compound & space group & functional & quadrupole coupling of ⁷Li [MHz] \\
\hline
NaLiO & Cmce & r2SCAN+U & 0.633 \\